Calculated properties

DFT-PBEsol gives Cu self-diffusion in bulk Cu (remark: the same calculation in r2SCAN missed its lab check) a migration barrier of the Cu vacancy of 0.81 eV and a migration barrier of the Cu self-interstitial of 0.14 eV.